DFT results

Compound & Case & Method & Remark & Result \\
\hline
Mo(110) with half a monolayer of O adsorbed at three-fold hollows in a (2×1) pattern & W atom (in Cl4W; bonded to 4 Cl, and to 2 O of the surface) of reacted WCl5 (split into Cl4W (on Mo and O) and Cl (on Mo)), θ = 0.89 nm⁻² & r2SCAN ΔSCF on r2SCAN+rVV10 geometries & not checked against measurements; other products may be lower; about the mean of a spin-split line; less sure for a transition metal in a compound & W 4f7/2 binding-energy shift excluding final-state relaxation, with the pre-adsorption surface work function added (reference: W bonded to 6 F in gas-phase WF6) -3.46 eV \\
(111) facet of MgO, hydroxylated to 13.1 bridging OH per nm² & W atom (bonded to 6 F, and to O of the surface) of intact adsorbed WF6, θ = 1.09 nm⁻² & r2SCAN ΔSCF on r2SCAN+rVV10 geometries & not checked against measurements; at best metastable, as a reacted form is lower; a bond of the surface opens; less sure for a transition metal in a compound & initial-state part of BE(W 4f7/2) − BE(4f7/2 of W bonded to 6 F in WF6 gas) -4.62 eV \\
SH/H-terminated Ge(100)-(2×1) (one of each per dimer, all SH on the same side of the dimer row) & W atom (in F5W; bonded to 5 F, and to S of the surface) of the adsorbed product of the step S-H* + WF6 → S-WF5* + HF, θ = 0.78 nm⁻² & r2SCAN ΔSCF on r2SCAN+rVV10 geometries & not checked against measurements; the product may have lower forms; less sure for a transition metal in a compound & initial-state part of BE(W 4f7/2) − BE(4f7/2 of W bonded to 6 F in WF6 gas) -1.53 eV \\